Calculated properties

| Formula | Symmetry | System | Theory | Remark | Result |
|---|---|---|---|---|---|
| Ti$_5$MoCuGe | Pmm2 | - | DFT (r2SCAN) | the magnetic order is undecided | net magnetic moment 0.0 μB per atom |
| Ra$_3$Ga$_2$N$_4$ | Pnna | - | DFT (r2SCAN) | - | volume 19 Å³ per atom |
| BaZn | Pm$\bar{3}$m | - | linear response in PBEsol | - | electron-phonon coupling λ 0.54 |
| PbAc$_2$Th$_2$O$_6$ | I4/mmm | wavelength: 633, thickness: 200 | DFT-PBEsol | - | yellowness b* -17; chroma C* 17; share of sunlight that a flat surface absorbs 64 %; transmittance of daylight through a film 200 nm thick 52 %; width of the hyperbolic range of photon energy 1.17 eV; contrast of the reflectance between polarisations at 633 nm 22 points |